Calculated properties

Compound & Space group & Case & Method & Result \\
\hline
beta-silicon nitride & - & zinc replacing silicon, total magnetization (μB): 1 for q = -1, 0 for q = -2 & HISS & mass-weighted lattice relaxation ΔQ between the -1 and -2 charge states 1.22 amu^½ Å; maximum displacement of any atom between the q = -1 and q = -2 geometries 0.10 Å \\
4H-silicon carbide & No. 186 & iridium replacing silicon, at the h site of Si, total magnetic moment 0 μ_B for q = +1 and 1 μ_B for q = 0 & DFT-r2SCAN & mass-weighted lattice relaxation ΔQ between the +1 and 0 charge states 0.58 amu^½ Å; maximum displacement of any atom between the q = +1 and q = 0 geometries 0.07 Å \\